Calculated properties

We ran PBEsol on HfW2N3 (P2/m) (at 5 GPa) and found that its average DOS within approximately ±0.4 eV of the Fermi level is 0.506 states/eV per atom.
We ran MACE-MPA-0 (machine-learned potential) on the barium lead titanium oxide Ba$_{4}$PbTi$_{5}$O$_{15}$ (P4/mmm, No. 123) and found that its atomic volume is 13.0 Å³ per atom.
When MnP-type PtSi is calculated with PBEsol, the distance from Si to its farthest first-shell neighbor is 2.859 Å.
We ran PBE0 on Ta$_{2}$NbPO$_{10}$ (Pmm2, No. 25) and found that its calculated E$_{g}$ is 2.76 eV.